Task: estimate the rev-vdW-DF2 result for In_W in WTaSeTe3 (No. 156) (1 out of 4).
Answer: substitution energy E_sub 2.22 eV

Q: What does DFT (PBEsol) give for P_Se (site 1 of 2) in tungsten sulfide selenide (No. 2) (1 out of 8) (remark: doubtful: it includes the strain energy of another functional's geometry)?
A: The substitution energy E_sub is 1.16 eV.

Task: estimate the PET-OMat-S (machine-learned potential) result for Bi substituting for Ta in TaMoS3Te (P3m1) (1 in 4) (remark: doubtful: it includes the strain energy of another functional's geometry).
Answer: substitution energy E_sub 4.69 eV

Task: estimate the DFT (PBEsol) result for Co_Cu in NaCuSe (No. 129) (1 out of 8).
Answer: substitution energy E_sub 1.24 eV

Task: estimate the DFT (LDA) result for Ge_P (site 2 of 2) in B5P3As2 (No. 44) (1 out of 9) (remark: doubtful: it includes the strain energy of another functional's geometry).
Answer: substitution energy E_sub 1.92 eV

Task: estimate the SevenNet-l3i5+D3(BJ) (machine-learned potential) result for Hg_Ga (site 2 of 4) in Ga4Se3S (No. 156) (1 out of 16).
Answer: substitution energy E_sub 1.29 eV

Q: What does DFT (r2SCAN) give for Ta substituting for Mo in 2H-MoS2 (P63/mmc) (1 in 8) (remark: doubtful: it includes the strain energy of another functional's geometry)?
A: The substitution energy E_sub is -0.55 eV.

Q: What does PBE+D3(BJ) give for N_S in WMoSSe3 (No. 156) (1 out of 4)?
A: The substitution energy E_sub is 1.90 eV.

Task: estimate the DFT (PBE) result for Ag_Si in Ge3SiO8 (No. 65) (1 out of 4).
Answer: substitution energy E_sub 9.80 eV

Q: What does DFT (r2SCAN) give for Cd_Mg in hexagonal magnesium diboride (1 out of 8) (remark: doubtful: it includes the strain energy of another functional's geometry)?
A: The substitution energy E_sub is 2.16 eV.

Q: What does DFT (PBEsol) give for O_C in NbMoCN (No. 156) (1 out of 9)?
A: The substitution energy E_sub is -2.99 eV.

Q: What does MACE-MPA-0 (machine-learned potential) give for Sn_In in Au3AgIn (No. 156) (1 out of 6)?
A: The substitution energy E_sub is 0.08 eV.

Task: estimate the MACE-MPA-0 (machine-learned potential) result for Ru_Co in MnCoB4 (No. 25) (1 out of 4).
Answer: substitution energy E_sub 0.05 eV

Task: estimate the DFT (LDA) result for P substituting for N in Ti2MoCN2 (P-6m2) (1 in 8) (remark: doubtful: it includes the strain energy of another functional's geometry).
Answer: substitution energy E_sub 3.05 eV

Task: estimate the DFT (r2SCAN) result for Zn_In in ScCu2InO4 (No. 164) (1-in-4 doping, with -1% equibiaxial strain parallel to (0001)).
Answer: substitution energy E_sub 1.10 eV

Task: estimate the DFT (LDA) result for Pb_Ga (next to 2 P and 2 Sb) in Ga2AlP2Sb (No. 44) (in-plane biaxial strain of -2.25%, (001)-oriented ({001} in the tetragonal setting), 1 of 10 sites doped) (remark: doubtful: it includes the strain energy of another functional's geometry).
Answer: substitution energy E_sub 1.86 eV

Task: estimate the DFT (r2SCAN) result for Si substituting for P (site 3 of 6) in Ga5BP6 (P3m1) (1 in 18).
Answer: substitution energy E_sub 1.89 eV

Task: estimate the PBE+D3(BJ) result for La_Zr in ZrSnS2Te2 (No. 156) (1 out of 4).
Answer: substitution energy E_sub -0.48 eV

Q: What does SevenNet-l3i5 (machine-learned potential) give for Y_Sr in cubic strontium difluoride (1 out of 8)?
A: The substitution energy E_sub is 1.30 eV.

Task: estimate the DFT (r2SCAN) result for Y_Th in ThBiSe (No. 129) (1 out of 8) (remark: doubtful).
Answer: substitution energy E_sub -0.59 eV

Q: What does r2SCAN+rVV10 give for Ga_Ni (site 3 of 3) in Rb4Pd3Ni3S8 (No. 5) (1 out of 6) (remark: doubtful: it includes the strain energy of another functional's geometry)?
A: The substitution energy E_sub is 0.85 eV.

Task: estimate the DFT (PBE) result for Ge_Al (site 1 of 4) in Al7PAs6 (No. 8) (1 out of 14).
Answer: substitution energy E_sub 1.66 eV

Q: What does DFT (PBE) give for Bi_Sn in CdZnSnO4 (No. 51) (1 out of 4)?
A: The substitution energy E_sub is 2.10 eV.

Task: estimate the DFT (LDA) result for Hf substituting for Ta in TaSiAs (P4/nmm) (1 in 8) (remark: doubtful: it includes the strain energy of another functional's geometry).
Answer: substitution energy E_sub -0.70 eV

Q: What does SevenNet-l3i5 (machine-learned potential) give for S_O (site 2 of 4) in HfZr2TiO8 (No. 3) (1 out of 32)?
A: The substitution energy E_sub is 4.25 eV.

Q: What does SevenNet-l3i5+D3(BJ) (machine-learned potential) give for Si_P in 3C-gallium monophosphide (1 out of 16)?
A: The substitution energy E_sub is 1.22 eV.

Q: What does MACE-MPA-0 (machine-learned potential) give for Hf_Nb (site 1 of 2) in Ta3Nb2VC3 (No. 156) (1 out of 8)?
A: The substitution energy E_sub is -0.20 eV.

Q: What does PET-OMat-S (machine-learned potential) give for Sb_W in WMoSe4 (No. 164) (1 out of 6) (remark: doubtful: it includes the strain energy of another functional's geometry)?
A: The substitution energy E_sub is 4.02 eV.

Task: estimate the MACE-MPA-0 (machine-learned potential) result for Mg_In in wurtzite indium mononitride (No. 186) (1 out of 18).
Answer: substitution energy E_sub -1.35 eV

Q: What does MACE-MPA-0 (machine-learned potential) give for Bi substituting for Se in OsSe2 (Pa-3) (1 in 16)?
A: The substitution energy E_sub is 1.70 eV.

Q: What does PBE+D3(BJ) give for Cl substituting for Te (site 1 of 4) in NbWSe2Te2 (P3m1) (1 in 12)?
A: The substitution energy E_sub is -0.03 eV.

Q: What does DFT (PBE) give for Ge_P (next to 1 Si and 3 Zn) in zinc silicon diphosphide (No. 160) (1 out of 14) (remark: doubtful: it includes the strain energy of another functional's geometry)?
A: The substitution energy E_sub is 1.87 eV.